Simulation summary

Neutral palladium on the aluminum site in Pd9Al2Bi (space group P4/mmm, no. 123) (48-atom cell, from the pure elements) was studied in DFT-PBEsol, where its defect formation energy equals 2.74 eV.
Within r²SCAN+D3(BJ), a neutral S interstitial in TiSnTaS6 (space group Cm) (27-atom cell, from the pure elements) is found to have a defect formation energy of 1.68 eV.
Within MACE-MPA-0+D3(BJ) (machine-learned potential), neutral iodine on the chlorine site (1-fold site) in ICl (space group Cm, no. 8) (32-atom cell, I-rich) is found to have a defect formation energy of -0.75 eV.
Within DFT (r2SCAN), a neutral Zn vacancy (4-fold site) in Ba2Au4Zn3Ga (space group P-4m2) (30-atom cell, from the pure elements) is found to have a defect formation energy of 0.59 eV.
A neutral vacant silver site (site 2 of 2) in NaAg2SbBr6 (space group R3, no. 146) (30-atom cell, from the pure elements) was studied in r²SCAN+D3(BJ)-ATM, where its defect formation energy equals 0.88 eV.
Within hybrid DFT (HSE06), a neutral La-on-Y antisite in LaY2Ga6 (space group P-31m) (27-atom cell, from the pure elements) (remark: doubtful: it includes the strain energy of another functional's geometry) is found to have a defect formation energy of -0.09 eV.
A neutral native calcium interstitial in Ca4MgS5 (space group Immm, no. 71) (30-atom cell, from the pure elements) was studied in MACE-MPA-0+D3(BJ) (machine-learned potential), where its defect formation energy equals 1.11 eV.
Within WC, a neutral vacant selenium site (5-fold site) in Sr3La3ScSe8 (space group R-3m, no. 166) (30-atom cell, from the pure elements) (remark: doubtful: it includes the strain energy of another functional's geometry) is found to have a defect formation energy of 5.01 eV.
Within DFT-PBEsol, a neutral Ge-on-Al antisite in Co2AlGe (space group Fm-3m) (32-atom cell, from the pure elements) is found to have a defect formation energy of 1.17 eV.
A neutral native tin interstitial in CdSnCl6 (space group R-3, no. 148) (32-atom cell, from the pure elements) was studied in DFT-PBEsol, where its defect formation energy equals 0.11 eV.
Within DFT (r2SCAN), a neutral Ti vacancy in Ti6N2O (space group P-31m) (27-atom cell, from the pure elements) is found to have a defect formation energy of 3.71 eV.
Within r²SCAN+SOC, a neutral native barium interstitial in Ba2Ag3ZnAl4 (space group P-4m2, no. 115) (30-atom cell, from the pure elements) (remark: doubtful: it includes the strain energy of another functional's geometry) is found to have a defect formation energy of 2.04 eV.